{"formula": "a-InGaZnO (In:Ga:Zn = 1:3:6)", "case": "O atom (bonded to 2 In and 1 Ga; 3.92 Å from the defect) at an O vacancy (charge +2; the missing O was bonded to 1 In and 3 Zn; nearest metals Zn at 2.2 Å, In at 2.4 Å, Zn at 2.8 Å, Ga at 3.0 Å and Zn at 3.0 Å)", "xc": "HSE06 on r2SCAN geometries", "remark": "such values missed their lab check; a learned potential made the glass", "¹⁷O quadrupole coupling constant (C_Q) [MHz]": 4.62}
{"formula": "amorphous gallium zinc oxide with an atomic Ga:Zn ratio of 1:5", "case": "O atom (bonded to 2 Ga and 1 Zn; 2.74 Å from the defect) at an O vacancy (charge 0; the missing O was bonded to 1 Ga and 2 Zn; nearest metals Ga at 1.6 Å, Zn at 1.6 Å, Zn at 1.7 Å, Zn at 3.2 Å and Ga at 3.3 Å)", "xc": "r²SCAN", "remark": "such values missed their lab check; a learned potential made the glass", "¹⁷O quadrupole coupling constant (C_Q) [MHz]": 5.58, "quadrupole asymmetry parameter η": 0.70}